* Mg guest atoms at the symmetric (11-23)[1-100] tilt boundary of hcp Ru, number of solute atoms per unit GB area = 1.21 nm⁻²: GGA-PBEsol (remark: the same calculation in r2SCAN missed its lab check) segregation energy from its most stable site in bulk Ru (negative if bound) (most stable site) -1.33 eV